Calculated properties

With SevenNet-l3i5 (machine-learned potential), we obtain for K₂MgGeO₄ (space group I4̄, tetragonal) a G_H of 24.48 GPa, a Hill-averaged Young's modulus of 63.95 GPa, an elastic modulus C11 of 118.5 GPa, an elastic modulus C12 of 28.33 GPa, an elastic modulus C13 of 45.90 GPa and an elastic modulus C33 of 52.54 GPa. Calculations on AlNiCu (space group Imma, orthorhombic) with PET-OMat-S (machine-learned potential) yield a G_H of 54.50 GPa, a Hill-averaged Young's modulus of 145.1 GPa, a VRH Poisson's ratio of 0.331, a longitudinal wave speed c_L in a polycrystal of 5.750 km s⁻¹, a transverse elastic wave velocity in the polycrystal of 2.889 km s⁻¹ and a Debye temperature Θ_D from the average sound velocity of 414.0 K. Calculations on LiCaCoH₆ (space group F4̄3m, cubic) with PBEsol yield a G_H of 30.95 GPa, a Hill-averaged Young's modulus of 76.93 GPa, an elastic modulus C11 of 98.65 GPa, an elastic modulus C12 of 25.48 GPa and an elastic modulus C44 of 27.67 GPa. Calculations on KAlSbH (space group R3m, rhombohedral) with PET-MAD-S 1.6 (machine-learned potential) yield a G_H of 16.74 GPa, a Hill-averaged Young's modulus of 41.75 GPa, an elastic modulus C11 of 64.46 GPa, an elastic modulus C12 of 20.54 GPa, an elastic modulus C13 of 9.62 GPa and an elastic modulus C33 of 45.70 GPa. Calculations on PdPt₃S₄ (space group Fmmm, orthorhombic) with PBEsol yield a G_H of 30.30 GPa, a Hill-averaged Young's modulus of 84.77 GPa, a Γ-point frequency of the computational cell's topmost phonon branch of 462.9 cm⁻¹, a mixing enthalpy with respect to P42/mmc PtS and P42/mmc PdS of -0.602 meV per atom, a VRH Poisson's ratio of 0.399 and a longitudinal wave speed c_L in a polycrystal of 4.403 km s⁻¹. Calculations on Mg₂Si₂P₃Sb (space group C2, monoclinic) with PET-OMat-S (machine-learned potential) yield a G_H of 25.51 GPa, a Hill-averaged Young's modulus of 67.25 GPa, a VRH Poisson's ratio of 0.318, a longitudinal wave speed c_L in a polycrystal of 5.789 km s⁻¹, a transverse elastic wave velocity in the polycrystal of 2.990 km s⁻¹ and a Debye temperature Θ_D from the average sound velocity of 349.2 K. With PET-OMat-S (machine-learned potential), we obtain for TiTaNb (space group P3m1, trigonal) a G_H of 34.55 GPa, a Hill-averaged Young's modulus of 96.14 GPa, an elastic modulus C11 of 190.4 GPa, an elastic modulus C12 of 130.9 GPa, an elastic modulus C13 of 120.5 GPa and an elastic modulus C33 of 203.6 GPa. With MACE-MPA-0 (machine-learned potential), we obtain for LiMgRhH₆ (space group F4̄3m, cubic) a G_H of 40.22 GPa, a Hill-averaged Young's modulus of 97.23 GPa, an elastic modulus C11 of 103.8 GPa, an elastic modulus C12 of 31.51 GPa, an elastic modulus C44 of 43.20 GPa and a VRH Poisson's ratio of 0.209. With PET-MAD-S 1.6 (machine-learned potential), we obtain for TiNbMoP₃ (space group R3, rhombohedral) a G_H of 118.3 GPa, a Hill-averaged Young's modulus of 286.1 GPa, an elastic modulus C11 of 259.4 GPa, an elastic modulus C12 of 85.98 GPa, an elastic modulus C13 of 109.0 GPa and an elastic modulus C33 of 380.6 GPa. With Stillinger-Weber (force field), we obtain for Hg₆S₅Te (space group P3m1, trigonal) a G_H of 20.81 GPa, a Hill-averaged Young's modulus of 56.26 GPa, an elastic modulus C11 of 91.08 GPa, an elastic modulus C12 of 50.61 GPa, an elastic modulus C13 of 46.83 GPa and an elastic modulus C33 of 98.28 GPa. With PET-MAD-S 1.6 (machine-learned potential), we obtain for HfZrCN (space group P-6m2) a G_H of 138.2 GPa, a Hill-averaged Young's modulus of 342.2 GPa, an elastic modulus C11 of 428.9 GPa, an elastic modulus C12 of 113.7 GPa, an elastic modulus C13 of 100.5 GPa and an elastic modulus C33 of 477.4 GPa. Calculations on TaAgCo₄ (space group F4̄3m, cubic) with PET-OMat-S (machine-learned potential) yield a G_H of 73.53 GPa, a Hill-averaged Young's modulus of 194.0 GPa, an elastic modulus C11 of 263.8 GPa, an elastic modulus C12 of 136.0 GPa, an elastic modulus C44 of 80.78 GPa and a VRH Poisson's ratio of 0.319. Calculations on HfZr₃Hg₂ (space group P4mm, tetragonal) with PET-OMAD-S (machine-learned potential) yield a G_H of 22.73 GPa, a Hill-averaged Young's modulus of 63.57 GPa, an elastic modulus C11 of 132.2 GPa, an elastic modulus C12 of 84.49 GPa, an elastic modulus C13 of 103.5 GPa and an elastic modulus C33 of 103.1 GPa. Calculations on Pt₄AgCu₅ (space group Pmmm, orthorhombic) with EAM (force field) yield a G_H of 46.49 GPa, a Hill-averaged Young's modulus of 126.8 GPa, a VRH Poisson's ratio of 0.364, a longitudinal wave speed c_L in a polycrystal of 3.780 km s⁻¹, a transverse elastic wave velocity in the polycrystal of 1.746 km s⁻¹ and a Debye temperature Θ_D from the average sound velocity of 248.2 K. Calculations on Ba₁₀MgCd (space group I4/mmm, tetragonal) with PBEsol yield a G_H of 7.30 GPa, a Hill-averaged Young's modulus of 17.73 GPa, an elastic modulus C11 of 18.55 GPa, an elastic modulus C12 of 7.74 GPa, an elastic modulus C13 of 7.24 GPa and an elastic modulus C33 of 13.12 GPa. Calculations on In₂Al₄P₃As₃ (space group P3m1, trigonal) with PET-OMAD-S (machine-learned potential) yield a G_H of 34.25 GPa, a Hill-averaged Young's modulus of 88.19 GPa, an elastic modulus C11 of 118.7 GPa, an elastic modulus C12 of 52.08 GPa, an elastic modulus C13 of 35.30 GPa and an elastic modulus C33 of 140.0 GPa. Calculations on MgRuO₄ (space group P2/c, monoclinic) with MACE-MPA-0 (machine-learned potential) yield a G_H of 48.70 GPa, a Hill-averaged Young's modulus of 127.9 GPa, a VRH Poisson's ratio of 0.313, a longitudinal wave speed c_L in a polycrystal of 6.173 km s⁻¹, a transverse elastic wave velocity in the polycrystal of 3.221 km s⁻¹ and a Debye temperature Θ_D from the average sound velocity of 480.0 K. With PET-OMat-S (machine-learned potential), we obtain for LaCuGe₃ (space group I4mm, tetragonal) a G_H of 25.36 GPa, a Hill-averaged Young's modulus of 68.61 GPa, an elastic modulus C11 of 103.2 GPa, an elastic modulus C12 of 71.96 GPa, an elastic modulus C13 of 56.03 GPa and an elastic modulus C33 of 124.4 GPa. With PET-OMAD-S (machine-learned potential), we obtain for Si3Ge11 (space group R3m) a G_H of 42.20 GPa, a Hill-averaged Young's modulus of 105.2 GPa, an elastic modulus C11 of 132.6 GPa, an elastic modulus C12 of 41.90 GPa, an elastic modulus C13 of 33.66 GPa and an elastic modulus C33 of 139.8 GPa. Calculations on Hf3TiS8 (space group R-3m) with LDA yield a G_H of 32.42 GPa, a Hill-averaged Young's modulus of 80.22 GPa, a VRH Poisson's ratio of 0.237, a longitudinal wave speed c_L in a polycrystal of 4.074 km s⁻¹, a transverse elastic wave velocity in the polycrystal of 2.392 km s⁻¹ and a Debye temperature Θ_D from the average sound velocity of 288.4 K. With Stillinger-Weber (force field), we obtain for CdZn₂SSe₂ (space group Cm, monoclinic) a G_H of 33.41 GPa, a Hill-averaged Young's modulus of 86.50 GPa, a VRH Poisson's ratio of 0.294, a longitudinal wave speed c_L in a polycrystal of 4.727 km s⁻¹, a transverse elastic wave velocity in the polycrystal of 2.551 km s⁻¹ and a Debye temperature Θ_D from the average sound velocity of 296.6 K. With PET-OMat-S (machine-learned potential), we obtain for NaAgSe (space group F-43m) a G_H of 15.00 GPa, a Hill-averaged Young's modulus of 39.59 GPa, an elastic modulus C11 of 55.30 GPa, an elastic modulus C12 of 27.19 GPa, an elastic modulus C44 of 15.67 GPa and a VRH Poisson's ratio of 0.320. With PBEsol, we obtain for Hg₂AgAlS₄ (space group I4̄2m, tetragonal) a G_H of 17.96 GPa, a Hill-averaged Young's modulus of 49.42 GPa, an elastic modulus C11 of 82.73 GPa, an elastic modulus C12 of 59.72 GPa and an elastic modulus C13 of 59.07 GPa. Calculations on SrAg₄In (space group F4̄3m, cubic) with PET-OMat-S (machine-learned potential) yield a G_H of 20.24 GPa, a Hill-averaged Young's modulus of 54.04 GPa, an elastic modulus C11 of 74.80 GPa, an elastic modulus C12 of 44.38 GPa, an elastic modulus C44 of 24.52 GPa and a VRH Poisson's ratio of 0.335. Calculations on Cd₂Hg₅Te₇ (space group R3m, rhombohedral) with PBEsol yield a G_H of 14.00 GPa, a Hill-averaged Young's modulus of 37.77 GPa, an elastic modulus C11 of 64.94 GPa, an elastic modulus C12 of 32.68 GPa, an elastic modulus C13 of 28.07 GPa and an elastic modulus C33 of 68.63 GPa. Calculations on Ta₂W₂Co (space group I4/mmm, tetragonal) with EAM (force field) (remark: not the ground state) yield a G_H of 86.90 GPa, a Hill-averaged Young's modulus of 228.0 GPa, an elastic modulus C11 of 297.5 GPa, an elastic modulus C12 of 164.2 GPa, an elastic modulus C13 of 159.4 GPa and an elastic modulus C33 of 262.0 GPa. Calculations on BaLaHf₂O₆ (space group P4/mmm, tetragonal) with MACE-MPA-0 (machine-learned potential) yield a G_H of 75.65 GPa, a Hill-averaged Young's modulus of 196.3 GPa, an elastic modulus C11 of 303.4 GPa, an elastic modulus C12 of 98.58 GPa, an elastic modulus C13 of 88.50 GPa and an elastic modulus C33 of 298.3 GPa. With SG4, we obtain for In₂Al₂As₃Sb (space group R3m, rhombohedral) a G_H of 25.35 GPa, a Hill-averaged Young's modulus of 66.28 GPa, an elastic modulus C11 of 93.67 GPa, an elastic modulus C12 of 40.93 GPa, an elastic modulus C13 of 34.16 GPa and an elastic modulus C33 of 111.1 GPa. With PET-OMat-S (machine-learned potential), we obtain for Sn₄STe₃ (space group C2/m, monoclinic) a G_H of 21.15 GPa, a Hill-averaged Young's modulus of 54.21 GPa, a VRH Poisson's ratio of 0.281, a longitudinal wave speed c_L in a polycrystal of 3.401 km s⁻¹, a transverse elastic wave velocity in the polycrystal of 1.875 km s⁻¹ and a Debye temperature Θ_D from the average sound velocity of 198.7 K. With EAM (force field), we obtain for Pt₅Cu (space group Cmmm, orthorhombic) a G_H of 74.55 GPa, a Hill-averaged Young's modulus of 205.1 GPa, a VRH Poisson's ratio of 0.376, a longitudinal wave speed c_L in a polycrystal of 4.312 km s⁻¹, a transverse elastic wave velocity in the polycrystal of 1.925 km s⁻¹ and a Debye temperature Θ_D from the average sound velocity of 266.5 K. Calculations on MgTiGa₂ (space group P4/mmm, tetragonal) with MACE-MPA-0 (machine-learned potential) yield a G_H of 57.45 GPa, a Hill-averaged Young's modulus of 141.3 GPa, an elastic modulus C11 of 147.7 GPa, an elastic modulus C12 of 41.01 GPa, an elastic modulus C13 of 65.27 GPa and an elastic modulus C33 of 147.6 GPa. Calculations on wolframite-type ScTaO4 (space group P2/c) with PBEsol yield a G_H of 74.42 GPa, a Hill-averaged Young's modulus of 196.7 GPa, a VRH Poisson's ratio of 0.322, a longitudinal wave speed c_L in a polycrystal of 6.395 km s⁻¹, a transverse elastic wave velocity in the polycrystal of 3.280 km s⁻¹ and a Debye temperature Θ_D from the average sound velocity of 483.2 K.